At the revTPSS level, intermetallic Nb₄Ru₂Mo₃ (space group P3̄m1) shows an electronic DOS in a window of about ±0.2 eV centered on the Fermi energy of 0.662 states/eV per atom.
At the vdW-DF level, intermetallic RhNiAgIn₃ (space group Amm2) shows an electronic DOS in a window of about ±0.2 eV centered on the Fermi energy of 0.446 states/eV per atom.
According to hybrid DFT (HSE06), thallium potassium indium oxide (TlKIn₂O₂) (space group Cm) (under an applied pressure of 4 GPa) has an electronic DOS in a window of about ±0.2 eV centered on the Fermi energy of 0.051 states/eV per atom.
At the hybrid DFT (HSE06) level, intermetallic TiPtIn (space group P6₃/mmc) shows an electronic DOS in a window of about ±0.2 eV centered on the Fermi energy of 0.361 states/eV per atom.
According to r2SCAN-L, yttrium scandium oxide (Y₂Sc₂O) (space group P4/mmm) (under an applied pressure of 4 GPa) has an electronic DOS in a window of about ±0.2 eV centered on the Fermi energy of 1.060 states/eV per atom.
At the hybrid DFT (HSE06) level, nickel gallium phosphide (Ni₅GaP) (space group P4/mmm) (under biaxial strain of +2% in the (100) plane, other dimensions fixed) shows an electronic DOS in a window of about ±0.2 eV centered on the Fermi energy of 0.102 states/eV per atom, a strain energy of 11.95 meV/atom and an avg. in-plane stress (+ = tension) of 8.076 GPa.
According to r2SCAN+SOC, MoBr3 (space group Pm-3m) (remark: not the ground state; doubtful: the run may have ended in a false, metastable or unconverged electronic or spin state) has an electronic DOS in a window of about ±0.2 eV centered on the Fermi energy of 1.397 states/eV per atom and a largest local magnetic moment (spin contribution) of 0.008 Bohr magnetons.
At the r2SCAN+rVV10 level, intermetallic Ru₂CoCu₅ (space group P3m1) shows an electronic DOS in a window of about ±0.2 eV centered on the Fermi energy of 0.622 states/eV per atom, a spin polarization ratio near the Fermi energy of 8.06 % and a largest local magnetic moment (spin contribution) of 1.897 Bohr magnetons.
At the DFT (PBEsol) level, MnAsSiO (space group Pmma) (remark: not the ground state) shows an electronic DOS in a window of about ±0.2 eV centered on the Fermi energy of 0.584 states/eV per atom, a spin polarization ratio near the Fermi energy of -13.57 % and a largest local magnetic moment (spin contribution) of 2.850 Bohr magnetons.
At the DFT (r2SCAN) level, Ru6PtNi2 (space group P-3m1) (at 6 GPa) shows an electronic DOS in a window of about ±0.2 eV centered on the Fermi energy of 1.200 states/eV per atom.
According to DFT (PBEsol), palladium iron telluride (PdFe₂Te₄) (space group C2/m) has an electronic DOS in a window of about ±0.2 eV centered on the Fermi energy of 0.708 states/eV per atom, a spin polarization ratio near the Fermi energy of -19.30 % and a largest local magnetic moment (spin contribution) of 1.144 Bohr magnetons.
At the rev-vdW-DF2 level, intermetallic NiCu₅Al₄ (space group P3m1) shows an electronic DOS in a window of about ±0.2 eV centered on the Fermi energy of 0.482 states/eV per atom and a largest local magnetic moment (spin contribution) of 0.007 Bohr magnetons.
According to DFT (r2SCAN), LaZn2GeC (space group Cmcm) (-0.8% biaxial strain in the (001) plane) has an electronic DOS in a window of about ±0.2 eV centered on the Fermi energy of 0.412 states/eV per atom, a strain energy of 1.125 meV/atom and an avg. in-plane stress (+ = tension) of -1.235 GPa.
At the BLYP level, intermetallic HfIr₅Al₄ (space group P4/mmm) (+0.75% uniaxial strain parallel to [001]) shows an electronic DOS in a window of about ±0.2 eV centered on the Fermi energy of 0.223 states/eV per atom.
At the DFT (PBEsol) level, intermetallic Sc₂AuAg (space group Pmma) shows an electronic DOS in a window of about ±0.2 eV centered on the Fermi energy of 1.426 states/eV per atom.
At the DFT (r2SCAN) level, cubic Ti₃Sb (under biaxial strain of -2.4% in the (001) plane, other dimensions fixed) shows an electronic DOS in a window of about ±0.2 eV centered on the Fermi energy of 1.518 states/eV per atom and an avg. in-plane stress (+ = tension) of -8.176 GPa.
At the DFT (PBEsol) level, intermetallic NbPt₂ (space group Fd3̄m) shows an electronic DOS in a window of about ±0.2 eV centered on the Fermi energy of 1.101 states/eV per atom, a Hill-averaged shear modulus G_H of 129.9 GPa, a polycrystalline Young's modulus (Hill) of 335.3 GPa, a second-order elastic constant C11 of 389.6 GPa, a second-order elastic constant C12 of 205.6 GPa and a second-order elastic constant C44 of 163.7 GPa.
At the hybrid DFT (HSE06) level, silver gold antimonide (Ag₂AuSb₄) (space group C2/m) ((001)-plane biaxial strain: +0.5%) shows an electronic DOS in a window of about ±0.2 eV centered on the Fermi energy of 0.421 states/eV per atom.
At the optB88-vdW level, TiV2CrN4 (space group Cmmm) (remark: doubtful) shows an electronic DOS in a window of about ±0.2 eV centered on the Fermi energy of 0.799 states/eV per atom, a spin polarization ratio near the Fermi energy of -5.98 % and a largest local magnetic moment (spin contribution) of 1.778 Bohr magnetons.
At the DFT (PBEsol) level, intermetallic AgPd₅ (space group C2/m) shows an electronic DOS in a window of about ±0.2 eV centered on the Fermi energy of 1.658 states/eV per atom.
According to HSE03, zirconium iron silicide (Zr₂FeSi₂) (space group C2/m) has an electronic DOS in a window of about ±0.2 eV centered on the Fermi energy of 0.345 states/eV per atom.
According to optPBE-vdW, intermetallic Al₃Cu₄ (space group I4/mmm) has an electronic DOS in a window of about ±0.2 eV centered on the Fermi energy of 0.199 states/eV per atom.
At the DFT (PBEsol) level, iron silicide (Fe₅Si) (space group P6̄2m) shows an electronic DOS in a window of about ±0.2 eV centered on the Fermi energy of 1.142 states/eV per atom, a spin polarization ratio near the Fermi energy of 16.28 %, a largest local magnetic moment (spin contribution) of 0.958 Bohr magnetons, a MAE (positive for easy axis) of -0.009 meV/atom, a MCA energy density (+ easy axis, − easy plane) of -0.142 MJ/m³ and an orbital part of the moment on the most strongly magnetic element of 0.023 Bohr magnetons.
According to hybrid DFT (HSE06), vanadium tin oxide (VSnO₂) (space group R3̄m) has an electronic DOS in a window of about ±0.2 eV centered on the Fermi energy of 0.107 states/eV per atom, a spin polarization ratio near the Fermi energy of 8.66 % and a largest local magnetic moment (spin contribution) of 1.694 Bohr magnetons.
At the rVV10 level, epsilon-Ti2N (space group P42/mnm) (-2.4% biaxial strain in the (100) plane) (remark: doubtful: the average over energy may be far from the value at the Fermi level itself, and can even change the other way) shows an electronic DOS in a window of about ±0.2 eV centered on the Fermi energy of 0.502 states/eV per atom.
At the r2SCAN+rVV10 level, Y3PdAg2 (space group P4/mmm) shows an electronic DOS in a window of about ±0.2 eV centered on the Fermi energy of 0.736 states/eV per atom.
According to LDA (VWN), intermetallic ScGa (space group Pnma) (same cell size and shape as ScSi) has an electronic DOS in a window of about ±0.2 eV centered on the Fermi energy of 0.796 states/eV per atom.
At the r2SCAN+SOC level, fcc Fe shows an electronic DOS in a window of about ±0.2 eV centered on the Fermi energy of 0.800 states/eV per atom, a largest local magnetic moment (spin contribution) of 2.878 Bohr magnetons and a largest magnitude of the atomic orbital moment μ_L of 0.045 Bohr magnetons. Experiment gives it an ordered moment of 0.7 μB (γ, for Fe, neutron diffraction).
According to vdW-DF-cx, intermetallic TaNbW₂ (space group Pmmm) ((001)-plane biaxial strain: -1.5%) has an electronic DOS in a window of about ±0.2 eV centered on the Fermi energy of 0.632 states/eV per atom, a mean Fermi speed of 7.382 10⁵ m/s, a strain energy of 8.779 meV/atom and an avg. in-plane stress (+ = tension) of -5.998 GPa.
According to BLYP, intermetallic AgCu₄NiSn₂ (space group Pm) ((010)-plane biaxial strain: +1%) has an electronic DOS in a window of about ±0.2 eV centered on the Fermi energy of 0.380 states/eV per atom.
According to DFT-LDA, LaC2 (space group Fm-3m) (on the lattice of LaN2) has an electronic DOS in a window of about ±0.2 eV centered on the Fermi energy of 0.889 states/eV per atom and a mean Fermi speed of 5.066 10⁵ m/s.
According to r2SCAN+rVV10, rammelsbergite (NiAs2) (space group Pnnm) has an electronic DOS in a window of about ±0.2 eV centered on the Fermi energy of 0.375 states/eV per atom.